PBEsol ΔSCF on r2SCAN+rVV10 geometries gives a surface W atom (bonded to 10 W, and to Al of the adsorbate; level with the adsorbate-free surface's top heavy atom; one of 2 alike) beside reacted AlCl3 (split into AlCl (on W) and 2 × Cl (on W)) on bare W(110) (coverage 0.88 per nm²) (remark: its lab check passed, but had no case like this; other products may be lower) a core-level W 4f7/2 binding energy (from the Fermi level, calibrated to one measured line) of 30.97 eV and a core-level W 4f7/2 binding-energy shift (relative to the substrate's own line) of -0.42 eV.